Crystal & Symmetry & Method & Mean first-shell distance at the P site [Å] \\
\hline
CH₇P₇O₄ & Pc & HSE06+D3 & 1.634 \\